First-principles data

Compound, Case, Method, Remark, ²H quadrupole coupling C_Q (eQV_zz/h) [MHz], ηQ
amorphous InGaZnO4 cooled from the melt at 3 K/ps, "H atom (neighbours In at 1.89 Å (which has 5 O), In at 2.04 Å (5 O); nearest O at 2.42 and 2.49 Å) at interstitial H (charge -1; as H on metal; nearest metals In at 1.9 Å, In at 2.0 Å, Ga at 2.7 Å, Ga at 2.8 Å and Zn at 3.0 Å)", LAK on r²SCAN geometries, "such values missed their lab check, which had only other elements; a learned potential made the glass; usually not the lowest form at this charge", 0.036, 0.66